Computed values

Calculations on ordered Ga0.375Al0.625N (P1, triclinic) (P1-ordered, unlike-pair fraction 58%) with rev-vdW-DF2 (remark: doubtful: it includes the strain energy of another functional's geometry) yield a configurational energy relative to the ordered Pm structure containing 50% unlike pairs of -2.337 meV/atom.